Calculated properties

Compound & Symmetry & System & Theory & Result \\
\hline
Ag$_2$CuSnS$_4$ & I$\bar{4}$2m & - & DFT (PBEsol) & DOS near E$_F$ (about ±0.2 eV) 0.562 states/eV per atom \\
B2 RhGa & Pm-3m & - & optB88-vdW & DOS near E$_F$ (about ±0.2 eV) 0.450 states/eV per atom; Fermi velocity averaged over the Fermi surface 4.408 10⁵ m/s; C$_{11}$ 210.4 GPa; C$_{12}$ 139.8 GPa \\
Al2Ni & I41/amd & - & DFT (PBEsol) & DOS near E$_F$ (about ±0.2 eV) 0.409 states/eV per atom \\
LuTaN$_2$ & P6$_3$/mmc & - & WC & DOS near E$_F$ (about ±0.2 eV) 0.020 states/eV per atom \\
MoNiCu$_5$ & Cm & in the CoNiCu$_5$ lattice & DFT (PBEsol) & DOS near E$_F$ (about ±0.2 eV) 0.683 states/eV per atom \\
alpha-CTa$_2$ & - & pressurized to 2.5 GPa & rev-vdW-DF2 & DOS near E$_F$ (about ±0.2 eV) 0.236 states/eV per atom; Fermi velocity averaged over the Fermi surface 4.627 10⁵ m/s \\
Fe7Ni3 & C2/m & - & r2SCAN meta-GGA & DOS near E$_F$ (about ±0.2 eV) 0.734 states/eV per atom; spin polarization near the Fermi level -66.23 %; max. atomic spin moment m$_s$ 2.826 μ_B \\
Ba$_5$CuZn$_4$ & P4/mmm & - & GAM & DOS near E$_F$ (about ±0.2 eV) 0.971 states/eV per atom \\